Simulation summary

Formula, Space group, Case, Theory, Remark, Result
Mo3Se4Te2, P3m1, -, r2SCAN+D3(BJ), -, a-axis lattice constant 3.376 Å; unit cell dimension c 20.71 Å; density 6.977 g cm⁻³; mean nearest-neighbour distance 2.593 Å
rhombohedral Sc4RuPd2Zn, R-3m, -, PET-OMat-S (machine-learned potential), -, bulk modulus B_0 103 GPa
tetragonal BeZrIrAl, P4_2/mmc, -, PET-OMat-S (machine-learned potential), -, energy difference ΔE with respect to the F-43m ordered configuration 126.5 meV/atom
monoclinic Al2Se5, C2/m, at 1.5 GPa, r2SCAN+rVV10, -, reciprocal of the direction-averaged inverse hole effective mass 0.771 m_0
LiGaC, P63/mmc, -, GGA-PBEsol, -, stiffness matrix element C13 14.28 GPa; stiffness matrix element C33 58.39 GPa; stiffness matrix element C44 29.61 GPa; Poisson's ratio (Voigt–Reuss–Hill average) 0.250; polycrystalline P-wave velocity 5.931 km s⁻¹; v_t (polycrystal) 3.426 km s⁻¹
stannite-type Cu2CdSiTe4, -, -, PET-MAD-S 1.6 (machine-learned potential), -, volume 28.0 Å³ per atom
rhombohedral KTlI2, R-3m, at 6 GPa, HSE06 hybrid DFT, doubtful, CBM effective mass 0.63 m_0
LuScSi2, Amm2, -, MS-B86bl, -, density of states within about 0.2 eV of the Fermi energy 0.471 states/eV per atom; Fermi velocity averaged over the Fermi surface 4.848 10⁵ m/s
trigonal Mg4Hg2S5Se, P3m1, -, PET-OMat-S (machine-learned potential), -, lowest optical-branch frequency at the BZ center (negative for an imaginary mode) 17.91 cm-1
orthorhombic uranium digermanide, Cmmm, -, PET-OMat-S (machine-learned potential), -, volume 20.3 Å³ per atom
TlIrCrO6, P312, -, r2SCAN meta-GGA, doubtful, volume 11.9 Å³ per atom
orthorhombic Hg4SSeTe2, Ama2, -, Stillinger-Weber (force field), -, polycrystalline shear modulus in the Voigt-Reuss-Hill approximation 16.55 GPa; E_Hill 44.62 GPa; highest Gamma-point phonon wavenumber of the calculated cell 326.2 cm-1; energy difference ΔE with respect to the I-42m ordered configuration -1.129 meV/atom; Poisson's ratio (Voigt–Reuss–Hill average) 0.348; polycrystalline P-wave velocity 2.961 km s⁻¹
tetragonal Sc3Ni2Hg, P4/mmm, -, HSE06 hybrid DFT, -, computed band gap 0.00 eV
monoclinic CoRuNi16, C2/m, on the lattice of CoRuCu16, HSE06 hybrid DFT, -, total magnetic moment per atom 0.95 μB/atom
monoclinic Cu2CdSiS2Te2, C2, -, HSE12, -, strong optical absorption onset E_onset at 10 μm⁻¹ 2.963 eV; reflectivity at 589 nm 25.64 %; index of refraction at 589 nm 3.046; optical extinction coefficient at a wavelength of 589 nm 0.117; index of refraction at 193 nm 2.232; optical extinction coefficient at a wavelength of 193 nm 1.867
tetragonal Ba3NdZn4, P4/mmm, -, GGA-PBEsol, -, total magnetic moment per atom 0.47 μB/atom
TiFeN, P4/nmm, spins 90° spiral, rVV10, -, total magnetic moment per atom 0.00 μB/atom
Zn3HgSe4, Cm, -, vdW-DF, -, computed direct band gap 0.736 eV
tetragonal Rb2CaMgSb2, P-4m2, on the lattice of Rb2CaMgBi2, GGA-PBEsol, -, polycrystalline shear modulus in the Voigt-Reuss-Hill approximation 10.92 GPa; E_Hill 26.70 GPa; stiffness matrix element C11 38.45 GPa; stiffness matrix element C12 5.96 GPa; stiffness matrix element C13 9.04 GPa
tetragonal Sr2Mn2OSe2F2, I4/mmm, spins alternating (101) planes, r2SCAN meta-GGA, -, max. atomic spin moment m_s 4.367 μ_B; total energy relative to the ferromagnetically initialized calculation -156.7 meV per Mn atom
CuAl8, I4/mmm, "+2% biaxial strain in the (001) plane, other dimensions held", HSE06 hybrid DFT, -, density of states within about 0.2 eV of the Fermi energy 0.302 states/eV per atom; mean in-plane stress (negative in compression) 4.101 GPa
hexagonal UAu2, P6/mmm, -, GGA-PBEsol, not the ground state, lowest optical-branch frequency at the BZ center (negative for an imaginary mode) 68.05 cm-1
tetragonal Fe3Mn2, I4/mmm, -, PET-OMat-S (machine-learned potential), -, lowest optical-branch frequency at the BZ center (negative for an imaginary mode) 159.6 cm-1
triclinic C6H6In2F2O4, P-1, at 1 GPa, r2SCANh, -, computed band gap 4.24 eV
orthorhombic ZrFe2B4, Immm, on the lattice of TaFe2B4, BEEF-vdW, -, density of states within about 0.2 eV of the Fermi energy 0.635 states/eV per atom; spin polarization near E_F -63.24 %; max. atomic spin moment m_s 1.177 μ_B
monoclinic Rb2Sn3Te5, C2/m, -, r2SCAN meta-GGA, -, E_f -0.60 eV per atom
Sn3Se4, C2/m, "-3% biaxial strain in the (001) plane, other dimensions held", r2SCAN meta-GGA, -, computed band gap 0.00 eV
TiTaRe3, Fmm2, -2.4% biaxial strain in the (001) plane, r2SCAN meta-GGA, -, density of states within about 0.2 eV of the Fermi energy 0.548 states/eV per atom; total energy per atom referenced to zero strain 28.10 meV/atom; mean in-plane stress (negative in compression) -12.51 GPa
tetragonal Zn4NiAuGa2, P4/mmm, -, GGA-PBEsol, -, volume 14.7 Å³ per atom
NbZrCoSi2, C2/m, -, GGA-PBEsol, -, volume 14.7 Å³ per atom
V2CrCu, P4/mmm, -, GGA-PBEsol, -, stiffness matrix element C13 194.9 GPa; stiffness matrix element C33 267.8 GPa; stiffness matrix element C44 101.5 GPa; Poisson's ratio (Voigt–Reuss–Hill average) 0.356; polycrystalline P-wave velocity 6.416 km s⁻¹; v_t (polycrystal) 3.035 km s⁻¹
monoclinic indium(II) selenide, C2/m, -, rVV10, doubtful: it relaxed to a cell whose proportions differ from the given one's by over 8%, volume 28.0 Å³ per atom